First-principles data

With DD-RSH-CAM, we obtain for a Si<sub>Bi</sub> center (site 3 of 3) in Bi<sub>3</sub>InS<sub>6</sub> [Cm, monoclinic] (1 in 9) a largest on-site spin moment of 0.098 μ_B.